Simulation summary

We ran HSE12s on tetragonal ZrIr2Ni in P4/mmm, No. 123 and found that its D(E) averaged from about 0.2 eV below to about 0.2 eV above E_F is 0.515 states/eV per atom, its average band velocity magnitude at E_F is 4.971 10⁵ m/s, its G_VRH is 137.9 GPa, its Hill-averaged Young's modulus is 351.8 GPa, its C11 is 400.4 GPa and its C12 is 181.7 GPa.

We ran PET-OMAD-S (machine-learned potential) on CaSe3 in Pc (on the lattice of BaSe3) and found that its lowest zone-center optical phonon frequency (negative if imaginary) is -43.77 1/cm.